DFT results

r2SCAN+rVV10 on rev-vdW-DF2 geometries run on bare α-Al2O3(0001), ordered monolayer of the phosphonic acid C11H23O3P (R-PO(OH)2 → RPO3H* + H*, R = undec-10-enyl, H* on a surface anion), 2.56 molecules per nm², 1 per cell (remark: this kind of calculation missed its lab check; such changes were mostly too negative; protons moved, so the layer isn't quite the equation's product; includes a rearrangement of the surface) finished: WF shift vs. uncoated substrate (flat-band vacuum-level step) = -0.20 eV
rev-vdW-DF2 run on bare Cu(111) substrate, ordered monolayer of the alkyne C10H18 (R-C≡CH → RCC* + ½ H2, R = octyl), surface density 5.21 molecules per nm², 2 in each cell (remark: this kind of calculation missed its lab check; such changes were mostly too negative) finished: ΔWF upon coating = -1.95 eV